Calculated properties

Within DFT-PBEsol, LaScTaNbO₈ (No. 1) (2:2 superlattice) is found to have a harmonic average of the effective mass of holes over crystal directions of 2.002 mₑ.